DFT results

compound & symmetry & system & measured & functional & calculated bandgap [eV] \\
\hline
TiGe$_{3}$S$_{4}$Se$_{4}$ & - & ultrathin sheet & - & LDA & 0.00 \\
α-cristobalite SiO2 & P41212 & - & SiO2 (amorphous, fused silica): band gap 9.0 eV (298 K) & PW91 & 5.67 \\